Calculated properties

formula & symmetry & case & functional & remark & result \\
\hline
monoclinic HfO2 & P21/c & Sc on Hf's site next to interstitial H, charge -1, spin 1/2, about C1 symmetry, nucleus: O with 1 H at 0.99 Å, 1 Sc at 2.12 Å and 2 Hf at 2.19 to 2.21 Å, 2.19 Å from the atom with the most spin & HSE06 & this charge is never the stable one & p contribution to the site's PAW-sphere spin magnetisation 0.039 electrons \\
a-SiO2 slab with a trimethylsilyloxy surface density of 2.1/nm² and a surface OH density of 2.1/nm² & - & etch step (*O)3Si(OH) + HF(g) + NH3(g) → (*O)2SiF(OH) + *OH + NH3(g) (HF breaking the Si-O back bond, with NH3 as the proton's relay), initial d(Si-O) = 1.60, 1.61, 1.62, 1.65 Å at the reacting Si, 1.61 Å bond broken, cell area 1.45 nm² & HSE06-D3(BJ)//r2SCAN+rVV10 with a ωB97M-V cluster correction & r2SCAN+rVV10 missed its lab check on barriers; a lower path may exist; one patch of a glass that a learned potential made; one site of one small amorphous model & E(TS) − E(separated reactants) 0.25 eV; E_a,rev (from an intermediate) 0.18 eV \\